Simulation summary

- C2H7GdO8S (P-1): r²SCAN+rVV10 one-dimensional r.m.s. amplitude of vibration of gadolinium atoms at 0 K 0.033 Å, one-dimensional r.m.s. amplitude of vibration of hydrogen atoms at 0 K 0.153 Å, one-dimensional r.m.s. amplitude of vibration of carbon atoms at 0 K 0.063 Å, one-dimensional r.m.s. amplitude of vibration of oxygen atoms at 0 K 0.064 Å, one-dimensional r.m.s. amplitude of vibration of sulfur atoms at 0 K 0.042 Å